{"formula": "melt-quenched amorphous InGaZnO4 (quench rate 270 K/ps)", "case": "In atom (bonded to 5 O; 2.75 Å from the defect) at an O vacancy holding one H (charge +1; as H on metal; the missing O was bonded to 2 In and 2 Ga; nearest metals Ga at 1.9 Å, In at 2.2 Å, Ga at 2.6 Å, In at 2.8 Å and In at 3.5 Å)", "xc": "LAK on r2SCAN geometries", "remark": "such values missed their lab check, which had only other elements; a learned potential made the glass", "quadrupole coupling C_Q of ¹¹⁵In [MHz]": 241}